DFT results

## B1 ClK
HSE06@PBE results
calculated band gap: 6.33 eV
experiment: band gap 8.4 eV (direct)